{"compound": "CdO", "space_group": "F-43m", "method": "DFT (r2SCAN)", "isotropic aggregate VP [km/s]": 4.440, "speed of sound (shear waves, polycrystal) [km/s]": 1.547, "elastic-constant Debye temperature TD [K]": 206.4, "lab value": "CdO (cubic, Fm-3m): Debye temperature 415 K"}
{"compound": "Cu₃Al₂", "system": "(001)-cut slab, ≈8-Å-thick layer, film plane {210} in the underlying cubic frame, outermost Al exchanged for Sn", "method": "LDA (VWN)", "DOS near EF (about ±0.2 eV) [states/eV per atom]": 0.303}
{"compound": "ThSb₂", "space_group": "No. 67", "system": "with +1.5% equibiaxial strain applied parallel to (110)", "method": "DFT-PBEsol", "lattice parameter a [Å]": 6.136, "b lattice parameter [Å]": 6.267, "lattice parameter c [Å]": 9.134}
{"compound": "Co₂PtAl", "space_group": "No. 47", "system": "(110) surface plane, 8.5 Å thin film", "method": "EAM (force field)", "E_surf [J/m²]": 1.90}
{"compound": "α-quartz GeO2", "space_group": "P3221", "system": "(0001) surface, 7.7 Å film", "method": "HSE06@PBE", "calculated minimum direct energy gap [eV]": 4.368, "lab value": "bulk GeO2 (hexagonal, quartz type, P3121): band gap 6.6 eV"}
{"compound": "InN", "space_group": "No. 216", "system": "(110) surface plane, 5.4 Å thin film", "method": "DFT-PBE", "E_surf [J/m²]": 1.32}
{"compound": "MgCd₂Zn₃O₆", "space_group": "No. 5", "system": "(100) surface plane, 15.2 Å thin film", "method": "DFT (r2SCAN)", "remark": "doubtful: it includes the strain energy of another functional's geometry", "E_surf [J/m²]": 0.99}
{"compound": "HfZr₂N₃", "space_group": "No. 12", "system": "O on the N site (ON) (site 1 of 2), doped with 16.7% oxygen", "method": "DFT-PBEsol", "DOS near EF (about ±0.4 eV) [states/eV per atom]": 0.336}
{"compound": "InGa3P4", "space_group": "Cm", "system": "(010) surface, 7.8 Å film", "method": "PBE0@PBE", "ionization energy [eV]": 6.09}
{"compound": "Na3In", "space_group": "Fm-3m", "method": "PET-OMat-S (machine-learned potential)", "ΔHf [eV per atom]": -0.07}
{"compound": "CdNi₂O₄", "space_group": "No. 227", "method": "WC", "magnetization M [μB/atom]": 0.28}
{"compound": "HfZrN₂I₂", "space_group": "No. 160", "system": "neutral Zr-site vacancy (VZr), 24-atom simulation cell", "method": "DFT (r2SCAN)", "remark": "doubtful: the moment doesn't fit the electron count, so bands are partly filled on this k-mesh", "net spin magnetisation per cell [Bohr magnetons]": 1.26, "maximum atom-resolved spin moment [Bohr magnetons]": 0.488}